First-principles data

Formula & Symmetry & Functional & Result \\
\hline
Hf-Nb-Ru compound HfNb$_3$Ru$_4$ & Pmmm & r2SCAN meta-GGA & nearest neighbours (Nb–Ru) 2.70 Å; nearest neighbours (Hf–Ru) 2.74 Å \\
CaK$_2$I$_2$Br$_2$ & Immm & r2SCAN+rVV10 & nearest neighbours (Ca–Br) 2.92 Å; nearest neighbours (Ca–I) 3.04 Å; nearest neighbours (K–I) 3.40 Å \\
potassium thallium scandium fluoride (KTl$_2$Sc$_3$F$_{12}$) & R-3m & r2SCAN meta-GGA & nearest neighbours (Sc–F) 1.97 Å; nearest neighbours (Tl–F) 2.55 Å; nearest neighbours (K–F) 2.79 Å \\
Ni-Pd-Cu compound Ni$_8$Pd$_2$Cu & P-1 & r2SCAN meta-GGA & nearest neighbours (Ni–Ni) 2.42 Å; nearest neighbours (Ni–Cu) 2.48 Å; nearest neighbours (Pd–Cu) 2.52 Å \\
Y-Cu-In compound YCu$_2$In & Pmma & r2SCAN meta-GGA & nearest neighbours (Cu–Cu) 2.50 Å; nearest neighbours (Cu–In) 2.75 Å; nearest neighbours (Y–Cu) 2.78 Å \\
Ba-Mg-Ag compound Ba$_2$Mg$_6$Ag$_3$ & P-62m & r2SCAN meta-GGA & nearest neighbours (Mg–Ag) 2.81 Å; nearest neighbours (Ba–Ag) 3.59 Å \\
Ba-Ag-Sn compound Ba$_3$Ag$_3$Sn$_8$ & C2/m & r2SCAN meta-GGA & nearest neighbours (Ag–Sn) 2.86 Å; nearest neighbours (Sn–Sn) 3.03 Å; nearest neighbours (Ba–Sn) 3.51 Å \\
calcium iridium antimonide (Ca$_2$Ir$_2$Sb) & C2/c & r2SCAN meta-GGA & nearest neighbours (Ir–Ir) 2.52 Å; nearest neighbours (Ir–Sb) 2.65 Å; nearest neighbours (Ca–Ir) 3.07 Å \\
Ni-Cu-Al compound Ni$_4$CuAl$_5$ & P4/mmm & r2SCAN meta-GGA & nearest neighbours (Ni–Al) 2.46 Å; nearest neighbours (Cu–Al) 2.56 Å \\
strontium palladium bismuth arsenide (Sr$_2$Pd$_4$Bi$_3$As) & P-4m2 & r2SCAN meta-GGA & nearest neighbours (Pd–As) 2.68 Å; nearest neighbours (Pd–Bi) 2.68 Å; nearest neighbours (Sr–Bi) 3.57 Å \\
Ca-Cu-Ga compound Ca$_2$Cu$_4$Ga$_3$ & Cmce & r2SCAN meta-GGA & nearest neighbours (Cu–Ga) 2.50 Å; nearest neighbours (Ca–Cu) 2.87 Å \\
sodium magnesium cobalt hydride (NaMgCoH$_6$) & F-43m & r2SCAN meta-GGA & nearest neighbours (Co–H) 1.52 Å; nearest neighbours (Mg–H) 2.32 Å; nearest neighbours (Na–H) 2.32 Å \\
monoclinic RbK3Np2Se6 & C2/m & r2SCAN+rVV10 & nearest neighbours (Np–Se) 2.68 Å; nearest neighbours (K–Se) 3.13 Å; nearest neighbours (Rb–Se) 3.28 Å \\
C$_8$H$_2$Br$_4$S$_2$ & C2/c & r2SCAN+rVV10 & nearest neighbours (C–H) 1.08 Å; nearest neighbours (C–C) 1.37 Å; nearest neighbours (C–S) 1.71 Å; nearest neighbours (C–Br) 1.87 Å \\
Zr-Pt-Ag compound Zr$_2$Pt$_2$Ag & P4/mbm & r2SCAN meta-GGA & nearest neighbours (Zr–Pt) 2.71 Å; nearest neighbours (Pt–Ag) 2.96 Å \\
Ti-Ta-V-Rh compound TiTaVRh & P4mm & r2SCAN meta-GGA & nearest neighbours (Ti–V) 2.68 Å; nearest neighbours (Ta–V) 2.70 Å; nearest neighbours (Ti–Rh) 2.71 Å \\
silver manganese oxide (AgMnO$_3$) & Cmmm & r2SCAN+U & nearest neighbours (Mn–O) 1.90 Å; nearest neighbours (Ag–O) 2.04 Å \\
Hg$_2$PbS$_2$I$_2$ & P4/mbm & r2SCAN+rVV10 & nearest neighbours (Hg–S) 2.39 Å; nearest neighbours (Pb–S) 3.00 Å; nearest neighbours (Hg–I) 3.31 Å; nearest neighbours (Pb–I) 3.36 Å \\
Pu$_2$ICl$_3$ & C2/m & r2SCAN+rVV10 & nearest neighbours (Pu–Cl) 2.80 Å; nearest neighbours (Pu–I) 3.19 Å \\
zirconium nickel arsenide (Zr$_2$Ni$_3$As$_3$) & Pnma & r2SCAN meta-GGA & nearest neighbours (Ni–As) 2.30 Å; nearest neighbours (Zr–As) 2.70 Å \\
Co-Ru-Ir compound CoRu$_3$Ir$_{12}$ & P4/mmm & r2SCAN meta-GGA & nearest neighbours (Ru–Ir) 2.67 Å; nearest neighbours (Co–Ir) 2.69 Å; nearest neighbours (Ir–Ir) 2.69 Å \\
C$_{10}$H$_{11}$BrO$_3$ & Cc & r2SCAN+rVV10 & nearest neighbours (C–H) 1.08 Å; nearest neighbours (C–O) 1.36 Å; nearest neighbours (C–Br) 1.96 Å \\
Ca-Rh-Al compound Ca$_2$RhAl$_3$ & R-3m & r2SCAN meta-GGA & nearest neighbours (Rh–Al) 2.74 Å; nearest neighbours (Ca–Al) 3.19 Å \\
La3Mg2In4 & C2/m & r2SCAN meta-GGA & nearest neighbours (Mg–In) 2.88 Å; nearest neighbours (La–In) 3.33 Å \\
copper selenide (Cu$_9$Se$_8$) & R3m & r2SCAN meta-GGA & nearest neighbours (Cu–Se) 2.32 Å \\
Cu$_2$C$_4$N$_2$H$_4$SI$_2$ & P-1 & r2SCAN+rVV10 & nearest neighbours (Cu–I) 2.56 Å \\
Nd$_2$H$_2$SeS & P-3m1 & r2SCAN meta-GGA & nearest neighbours (Nd–H) 2.29 Å; nearest neighbours (Nd–S) 2.97 Å; nearest neighbours (H–Se) 3.05 Å \\
scandium cobalt boride (Sc$_2$Co$_{12}$B$_7$) & P-6 & r2SCAN meta-GGA & nearest neighbours (Co–B) 1.98 Å; nearest neighbours (Sc–B) 2.58 Å \\
rhodium palladium boride (Rh$_3$Pd$_2$B$_2$) & C2/m & r2SCAN meta-GGA & nearest neighbours (Rh–B) 2.07 Å; nearest neighbours (Pd–B) 2.18 Å \\
barium lanthanum nickel arsenide (BaLaNi$_2$As$_2$) & P-3m1 & r2SCAN meta-GGA & nearest neighbours (Ni–As) 2.40 Å; nearest neighbours (La–Ni) 3.14 Å; nearest neighbours (Ba–As) 3.39 Å \\
Ba-In-Sn compound Ba$_2$In$_3$Sn$_2$ & C2/m & r2SCAN meta-GGA & nearest neighbours (In–Sn) 2.98 Å; nearest neighbours (In–In) 3.01 Å; nearest neighbours (Ba–Sn) 3.54 Å \\
Mo-Ni-Ir compound Mo$_2$Ni$_6$Ir & Fmmm & r2SCAN meta-GGA & nearest neighbours (Ni–Ni) 2.45 Å; nearest neighbours (Mo–Ni) 2.57 Å; nearest neighbours (Ni–Ir) 2.59 Å \\